{"compound": "Al4CoNi2Rh", "space_group": "Pmmm, No. 47", "method": "HSE06", "density of states within about 0.2 eV of the Fermi energy [states/eV per atom]": 0.250, "G_VRH [GPa]": 93.24, "polycrystalline Young's modulus (Hill) [GPa]": 239.9, "Voigt-Reuss-Hill Poisson ratio ν_VRH": 0.286, "polycrystalline longitudinal sound velocity [km s⁻¹]": 6.822, "transverse acoustic velocity vT in polycrystalline form [km s⁻¹]": 3.732}
{"compound": "Sc3ZnAl2", "space_group": "P4/mmm", "method": "HSE06", "density of states within about 0.2 eV of the Fermi energy [states/eV per atom]": 0.397}
{"compound": "SrAgO2", "space_group": "P4/mmm", "method": "LDA", "density of states within about 0.2 eV of the Fermi energy [states/eV per atom]": 0.154, "⟨vF⟩ [10⁵ m/s]": 8.227, "G_VRH [GPa]": 59.33, "polycrystalline Young's modulus (Hill) [GPa]": 152.9, "elastic stiffness coefficient c11 [GPa]": 323.5, "elastic stiffness coefficient c12 [GPa]": 129.2}
{"compound": "CuSiSn2Sr", "space_group": "I4mm, No. 107", "method": "optB86b-vdW", "density of states within about 0.2 eV of the Fermi energy [states/eV per atom]": 0.240}